| compound | symmetry | system | method | remark | result |
|---|---|---|---|---|---|
| ordered W<sub>0.5</sub>Mo<sub>0.5</sub>Te<sub>2</sub> | C2/m | 2D sheet, 2 layers thick | DFT (LDA) | doubtful | mean electron effective mass 0.72 electron masses |
| RuNbB | P-62m | S substitutional on B (9-fold site), doped with 11.1% sulfur | DFT-PBE | - | lattice constant a 6.291 Å; lattice constant c 3.302 Å; mean distance from the doped site to its 9 nearest neighbours 2.568 Å; change in volume per atom 1.907 % |
| rock-salt TiN | - | Sn substitutional on Ti, 1 out of 16 | DFT-PBE | - | lattice constant a 4.283 Å; mean distance from the doped site to its 6 nearest neighbours 2.166 Å; change in volume per atom 2.412 % |
| ordered Cd<sub>0.5</sub>Zn<sub>0.5</sub>Te | R3m | neutral Zn vacancy, 28 atoms per supercell | DFT-PBE | - | calculated widest gap near the Fermi level 0.891 eV; calculated gap between filled and empty levels 0.000 eV |